DFT results

two-step thermal ALD of Rh on Rh(111), with a [RhCl(CO)2]2 dose followed by a B2H6 dose, doses: 10 Pa for 2 s then 100 Pa for 10 s, with 5 s purges | a mean-field microkinetic model on r2SCAN+rVV10//rev-vdW-DF2 (worse than guessing on published processes) (remark: this model missed its lab check; the model has no sink for the precursor's carbon, so any that stays limits growth; saturation is unsure, as dense layers rebuild the surface; the slab's lower magnetic state isn't used; self-limited growth) | net Rh growth per cycle (200 °C) 20 atoms/nm²